We ran HISS on SrFeO6I (space group P312) (remark: not the ground state) and found that its m_e* is 0.96 mₑ.

We ran PBEsol on orthorhombic BaPbHf₂O₆ (space group No. 44) and found that its m_e* is 0.40 mₑ.

We ran PBEsol on orthorhombic Sn₂PbTeO₄Br₂ (space group No. 38) and found that its m_e* is 0.46 mₑ.

We ran mBJ on BaSrMgSi2O7 (space group P21) and found that its m_e* is 0.55 mₑ.

We ran r2SCAN on monoclinic Mg₂CdHgZn₂Te₆ (space group No. 5) and found that its m_e* is 0.12 mₑ.

We ran PBEsol on monoclinic RbKSb₂S₄ (space group No. 5) and found that its m_e* is 0.50 mₑ.

We ran LDA on monoclinic Sr₅N₂S₂ (space group No. 12) and found that its m_e* is 0.27 mₑ.

We ran r2SCAN on monoclinic BaSr₄SnS₆ (space group No. 12) (remark: doubtful) and found that its m_e* is 0.45 mₑ.

We ran mBJ on cubic BaCaY₄O₈ (space group No. 216) and found that its m_e* is 0.87 mₑ.

When orthorhombic Ba₆Au₃As₂P (space group No. 71) is calculated with AM05 (remark: doubtful), the m_e* is 0.12 mₑ.

We ran r2SCAN+rVV10 on trigonal PbMn₂Cl₆ (space group No. 162) (remark: doubtful) and found that its m_e* is 1.23 mₑ.

We ran r2SCAN+D3(BJ) on monoclinic YClBr₂ (space group No. 12) (remark: doubtful) and found that its m_e* is 1.36 mₑ.

We ran r2SCAN+D3(BJ)-ATM on triclinic InSe₃ (space group No. 1) and found that its m_e* is 0.31 mₑ.

We ran r2SCAN+D3(BJ)-ATM on trigonal MgSc₂SnO₆ (space group No. 164) and found that its m_e* is 0.59 mₑ.

We ran rev-vdW-DF2 on monoclinic Sn₃S₅Se (space group No. 8) (remark: doubtful) and found that its m_e* is 0.37 mₑ.

We ran mTASK on tetragonal BeTl₂GeTe₄ (space group No. 121) and found that its m_e* is 0.64 mₑ.

When an isolated sheet of trigonal Pb₂GeBr₆ (space group No. 162) (4 layers) is calculated with LDA, the m_e* is 0.30 mₑ.

When trigonal CsRbMgFeH₆ (space group No. 156) is calculated with r2SCAN+rVV10 (remark: doubtful), the m_e* is 1.09 mₑ.

When Sn3GeS4Se4 (space group P222) is calculated with LDA, the m_e* is 0.38 mₑ.

We ran HISS on tetragonal CaAl₂Se₄ (space group No. 97) (remark: doubtful) and found that its m_e* is 0.22 mₑ.

We ran r2SCAN on monoclinic PbCd₃SeS₃ (space group No. 8) and found that its m_e* is 0.42 mₑ.

When monoclinic MgPbBr₄ (space group No. 10) is calculated with r2SCAN+D3(BJ) (remark: doubtful), the m_e* is 0.59 mₑ.

When trigonal Mg₂PbS₃ (space group No. 164) is calculated with PBEsol+D3(BJ), the m_e* is 0.37 mₑ.

When an isolated sheet of monoclinic Hf₃TiS₅Se₃ (space group No. 8) (1 layer) is calculated with HSE06+D3(BJ), the m_e* is 0.53 mₑ.

We ran LDA on monoclinic MgSnGeO₃ (space group No. 8) and found that its m_e* is 0.59 mₑ.

When monoclinic TlAuI₆ (space group No. 12) is calculated with optB88-vdW, the m_e* is 0.31 mₑ.

We ran HISS+SOC on trigonal CuI (space group No. 164) and found that its m_e* is 0.25 mₑ. Measurements on CuI (γ, zincblende, F-43m) find an electron mass of 0.3 m_e.

We ran r2SCAN on monoclinic Cs₄Co₂Se₃SF₂ (space group No. 8) (remark: doubtful) and found that its m_e* is 1.16 mₑ.

We ran HISS on SrZnOTe (space group Cmc21) and found that its m_e* is 0.23 mₑ.

When Ba2HfZrSn4O14 (space group C2) is calculated with WC, the m_e* is 0.41 mₑ.

We ran r2SCAN+rVV10 on Ge2BiSb3Te8 (space group Cm) (remark: doubtful) and found that its m_e* is 0.34 mₑ.

When tetragonal Li₂PbGeSe₄ (space group No. 121) is calculated with revTPSS, the m_e* is 0.34 mₑ.